DFT results

Calculations on a free-standing (001) film of 5 cation layers cut from non-polar orthorhombic (Pbcn) ZrO2 (indexed on a 5.0 × 5.6 × 5.2 Å cell, bare) with r2SCAN+rVV10 (remark: not checked against measurements; the Pbcn crystal isn't quite a minimum) yield a tensile (+) or compressive (−) surface stress along the cell's 5.03 Å axis of -0.08 N/m, an in-plane surface stress normal to the 5.03 Å lattice vector (positive = tensile) of 3.65 N/m and an unsigned shear surface stress along the cell's 5.03 Å side of 0.01 N/m.